Calculated properties

According to rMS-RPBEl, AgAuC2Ir2Y4 in #139 (remark: doubtful: the cell and its end members may not have kept one structure) has a mixing energy relative to Y2IrAuC and Y2IrAgC in the P4/mmm structure of -0.910 meV/atom.